DFT results

crystal  space group  case  theory  result
MgGeP2  I-42d  Mg 2p core level, reference: magnesium, in space group 194  r2SCAN  binding energy EB (E_VBM = 0) 49.12 eV; core-level binding energy shift -0.38 eV; ΔBE (initial-state contribution) -1.30 eV; screening contribution to the core-level shift 0.92 eV
rocksalt calcium telluride  -  conduction-band electrons  HSE06 with spin–orbit coupling  thermopower at 900 K for a doping level of 1e+18 cm⁻³ -621 μV K⁻¹; thermopower at 900 K for a doping level of 1e+19 cm⁻³ -424 μV K⁻¹; thermopower at 900 K for a doping level of 1e+20 cm⁻³ -232 μV K⁻¹; thermopower at 900 K for a doping level of 1e+21 cm⁻³ -81 μV K⁻¹
ordered Ba0.5Sr0.5ZrO3  Cmmm, no. 65  conduction-band electrons  r²SCAN with spin–orbit coupling  (S²σ/τ)_max at room temperature subject to abs(S) ≥ 100 μV/K 8.2 ×10¹⁰ W/(m K² s); (S²σ/τ)_max at T = 600 K subject to abs(S) ≥ 100 μV/K 30 ×10¹⁰ W/(m K² s)
NdCrOSe2  C2/m  -  r2SCAN  rms displacement of Nd along the a axis at 298 K 0.081 Å; b-axis RMS displacement of Nd at 298 K 0.066 Å; r.m.s. amplitude of thermal vibration of Nd along the c-axis at T = 298 K 0.074 Å; rms displacement of Cr along the a axis at 298 K 0.068 Å; b-axis RMS displacement of Cr at 298 K 0.071 Å; r.m.s. amplitude of thermal vibration of Cr along the c-axis at T = 298 K 0.074 Å